First-principles data

[r²SCAN, harmonic] Rh4Zn3Sn (space group P4/mmm): phonon cutoff frequency from r2SCAN = 259 cm^-1, minimum r2SCAN phonon frequency at cell-doubling zone-boundary points (negative if imaginary) = 70 cm^-1, r2SCAN first phonon gap ω_top/ω_bottom (no gap = 1) = 1, r2SCAN rms vibrational amplitude of Zn per Cartesian direction at 0 K = 0.0403 Å, r2SCAN Zn-projected mean phonon frequency ⟨ω⟩ = 175 cm^-1, mean force constant of Zn (r2SCAN) = 126 N/m
[r²SCAN] Pd5B (010) surface (space group P21/c): WF = 5.01 eV
[Boltzmann equation in the hybrid HSE06] CuAlSeS (space group I212121): coherence (tunnelling) conductivity normalised to total κL at 300 K (HSE06 + BTE) = 3.00 %, ratio of largest to smallest principal lattice thermal conductivity at 300 K from the phonon Boltzmann equation at the HSE06 level = 1.10, phonon thermal conductivity κph in the direction where it is lowest, from the Boltzmann equation with HSE06 at 300 K = 4.63 W/(m K), mode-averaged relative phonon linewidth ⟨Γ/ω⟩ (HSE06 + BTE, 300 K) = 2.90 %, orientation-averaged phonon thermal conductivity at 300 K calculated with the HSE06 hybrid functional = 4.91 W/(m K)
[r²SCAN] NbMo6 (space group R-3m): mass per unit volume = 9.96 g/cm3, formation energy with respect to competing phases = 1 meV/atom, atomization energy per atom = 5.80 eV atom⁻¹, Fermi-level density of states = 0.51 per eV per atom
[r²SCAN] HfRh3B (210) surface (space group Pm-3m): WF = 4.10 eV
[r²SCAN] K2PdC2 (space group P-3m1): shear elastic modulus = 16 GPa, elastic modulus (E) = 42 GPa
[r²SCAN+rVV10] KHg2Cl5 (space group P21/m): min ω_opt(Γ) = 18 cm^-1, wavenumber of the highest vibrational mode at the Brillouin zone center with TO–LO splitting = 355 cm^-1
[r²SCAN] BaNb5O8 (space group P4/m): shear elastic modulus = 93 GPa, elastic modulus (E) = 239 GPa